## SbScS2Te (Imm2)
PBE results
computed energy gap: 0.6 eV

## ZnCd2WN4 (Pc), +1.5% biaxial strain in (001), no Poisson relaxation
r2SCAN results
computed energy gap: 1.7 eV

## Zn3S2Se (P3m1), P3m1 order with 17% unlike pairs
r2SCAN results
computed energy gap: 2.1 eV

## Hf3ZrN4 (Pm-3m)
HSE06 results
computed energy gap: 0.0 eV

## Cd2PbP2 (P-4m2)
vdW-DF-cx results
computed energy gap: 0.0 eV

## Fe2Pb (P63/mmc)
revTPSS results
computed energy gap: 0.0 eV

## ordered Ge0.25Si0.75O2 (Cmmm), +1.6% biaxial strain in (001), no Poisson relaxation
rev-vdW-DF2 results
computed energy gap: 3.5 eV

## WC-type CrC, under biaxial strain of -1% in the (0001) plane
PBE results
computed energy gap: 0.0 eV

## Pt3N (P6322), using the Ni3N cell parameters
HSE06 results
computed energy gap: 0.0 eV

## Li8PbO6 (R-3), under uniaxial strain of +1.6% in the [0001] direction, other dimensions fixed
PBE0@PBE results
computed energy gap: 4.6 eV

## GeSi5 (Imm2), P = 2 GPa
HSE06@PBE results
computed energy gap: 1.1 eV

## TiMo3S4Te4 (P3m1)
HSE06 results
computed energy gap: 0.0 eV

## CrAlBr6, sheet
HSE06 results
computed energy gap: 3.3 eV

## PbZn3Se2Te2 (Cm), under biaxial strain of +2.4% in the (010) plane
PBE results
computed energy gap: 0.9 eV

## ScInYN3 (P-3m1), under biaxial strain of +1.5% in the (0001) plane
PW91 results
computed energy gap: 0.6 eV

## In4Te2SeS (I-4m2), under biaxial strain of +4.5% in the (001) plane
PBE+D3(BJ) results
computed energy gap: 0.0 eV